First-principles data

Calculations on RaBaTiTcO6 (space group Cm) with r2SCAN+rVV10 yield an atomic volume of 13.2 Å^3/atom.

Calculations on CsAgMnO3 (space group P21/m) with HSE yield an atomic volume of 17.3 Å^3/atom.

With r2SCAN+D4, we obtain for Ag3BiSe3 (space group R3c) an atomic volume of 24.3 Å^3/atom.

With GGA-PBE, we obtain for Na3InF6 (space group P21/c) an atomic volume of 14.3 Å^3/atom.

With r2SCAN+rVV10, we obtain for Cs2BeSiO4 (space group Imm2) an atomic volume of 17.6 Å^3/atom.

Calculations on Fr2SnAs2 (space group Ibam) with r²SCAN yield an atomic volume of 42.1 Å^3/atom.

Calculations on In4PbBi5 (space group R3m) (non-spin-polarized) with r²SCAN yield an atomic volume of 38.7 Å^3/atom.

With r²SCAN, we obtain for Pu2C3-type Ce2C3 an atomic volume of 14.8 Å^3/atom.

With HSE, we obtain for KNaB2O4 (space group Pmn21) an atomic volume of 13.9 Å^3/atom.

With HSEsol, we obtain for CaMg3Te4 (space group I-42m) an atomic volume of 35.5 Å^3/atom.

Calculations on Sc6FeZn2 (space group I4/mmm) with GGA-PBEsol yield an atomic volume of 19.3 Å^3/atom.

With r2SCAN+U+rVV10, we obtain for Mn2RuBr7 (space group C2/m) an atomic volume of 27.1 Å^3/atom.